RbKMnCl4 (P21/m) / r²SCAN+U+rVV10 / distance to the next valence band of its spin 0.31 eV
Cl1 Cu1 Gd1 O6 Se2 (P-1, No. 2) / r²SCAN+U / electrons per atom (filled shells, Se 4p) 2.1 / band centre from the valence band top (filled shells, Se 4p) -4.78 eV / electrons per atom (filled shells, Cl 3p) 5.5 / band centre from the valence band top (filled shells, Cl 3p) -1.68 eV / electrons per atom (filled shells, O 2p) 4.9 / band centre from the valence band top (filled shells, O 2p) -2.74 eV
Ba2 F1 I1 O1 (Cmme, No. 67) / r²SCAN+rVV10 shifted to the HSE06 gap / onset of direct absorption at 1 per μm 4.79 eV / calculated onset above band gap 0.06 eV / onset of direct absorption at 10 per μm 5.49 eV / direct absorption at 589 nm 0.00 per μm / efficiency of an ideal solar cell 0.5 μm thick by direct absorption 0.0 %
potassium hexaiodoplatinate (P4/mnc, No. 128) / r²SCAN+rVV10 / density 5.16 g/cm³; vs lab value: K2PtI6 (cubic, Fm-3m): density 5.18 g/cm³ (printed as specific gravity)
Br6 Po1 Tl2 (P2_1/c, No. 14) / r²SCAN+rVV10 / nearest neighbours (Po–Br) 2.77 Å / nearest neighbours (Tl–Br) 3.34 Å
Y12Ni6Te (Im-3) / r2SCAN / field gradient Vzz (Y) -6.07 ×10²¹ V/m² / field gradient's asymmetry (Y) 0.95 / field gradient Vzz (Ni) 7.67 ×10²¹ V/m² / field gradient's asymmetry (Ni) 0.81 / quadrupole coupling size (Ni) 30.1 MHz / highest NQR line (Ni) 16.6 MHz
Cl6 K1 Li2 Ti1 (P-1, No. 2) / r²SCAN+U+rVV10 / electron density of states mass 5.3 m_e / effective density of conduction states at 300 K 3.1e+20 per cm³ / distance to the next conduction band of its spin 0.05 eV / distance to the conduction bottom of the other spin 0.64 eV / hole mass 10 m_e / hole density of states mass 5.9 m_e
Ca2Pt2Au (Immm) / r2SCAN / elastic constant (C11) 171 GPa / elastic constant (C12) 113 GPa / elastic constant (C13) 46.3 GPa / elastic constant (C22) 157 GPa / elastic constant (C23) 56.0 GPa / elastic constant (C33) 126 GPa